Computed values

Q: What does RPBE give for diffusion of the interstitial H along the Σ5 (310)[001] symmetric tilt grain boundary in fluorite CoSi2 (remark: not checked against measurements)?
A: The energy barrier to migration along [001] is 0.74 eV, the energy barrier to migration along [1-30] is 0.99 eV, the minimum migration barrier over directions, relative to the bulk value is 0.52 eV and the migration barrier in the easiest direction minus the bulk's, plus the segregation energy is -0.18 eV.

Q: What does r2SCAN meta-GGA give for Ga_i diffusion in Ta4N3 [I4/mmm, no. 139] (vacancy-ordered rock-salt structure) (remark: not checked against measurements; the ideal crystal is unstable in this method; a lower path may be missing)?
A: The migration energy in the (001) plane is 4.59 eV, the upper bound on the migration barrier for three-dimensional diffusion is 4.97 eV and the formation energy of the highest transition state for Ga migration, referenced to bulk Ga is 9.23 eV.

Q: What does RPBE on r²SCAN geometries give for Cr_i diffusion in molybdenum mononitride (MoN) [Pnma, no. 62] (axes b < c < a) (remark: not checked against measurements; the perfect host can distort, which makes this less sure)?
A: The activation energy for migration in the [010] direction is 3.52 eV, the upper bound on the migration barrier within the (001) plane is 3.65 eV, the upper bound on the migration barrier for three-dimensional diffusion is 3.82 eV and the formation energy of the highest transition state for Cr migration, referenced to bulk Cr is 7.63 eV.

Q: What does r2SCAN meta-GGA give for La migration by the vacancy mechanism in Ni2Al3 [P-3m1] (on Ni's site, paired with a vacancy of Ni) (remark: not checked against measurements; an upper bound; activation energies built on it missed their lab check)?
A: The migration energy in the (001) plane is 3.28 eV and the upper bound on the migration barrier for three-dimensional diffusion is 3.82 eV.